Formula & System & Functional & Remark & Base-10 logarithm of the unimolecular rate constant from the adsorbed state in s⁻¹ at 400 °C \\
\hline
bare (0001) face of ruthenium & reaction MoO2Cl2 → MoO2Cl2* (between the inhibitors) at a full inhibitor layer of ethanol (bound by EtOH → C2H5O* + ½ H2; 5.7 per nm²), less one molecule per cell,, 1.57 nm² cell, gas at 10 Pa & transition-state theory on rev-vdW-DF2//r2SCAN+rVV10 & not checked against measurements; from a constrained structure, not a true saddle; the adsorbed precursor is ionized, so this holds only at about one per cell; the inhibitors move aside, over an unknown barrier; the top may be a constrained point on the way into the layer; with estimated vibrations & 11.6 \\
a-Al$_{2}$O$_{3}$ with an OH site density of 7.2 sites/nm² & reaction O-[C6H15Si]* + MoO2Cl2 → O-MoOCl2(O[C6H15Si])* at a full inhibitor layer of butyl(dimethylamino)dimethylsilane (bound by SiMe2(nBu)(NMe2) + H* → SiC6H15* + C2H7N; 2.7 per nm²), less one molecule per cell,, 1.11 nm² cell, gas at 10 Pa & transition-state theory on HSE06-D3(BJ)//r2SCAN+rVV10 & not checked against measurements; an unconfirmed saddle; one patch of a glass that a learned potential made; the reference layer relaxed to a lower form; the slab has a lower form; with estimated vibrations & 3.0 \\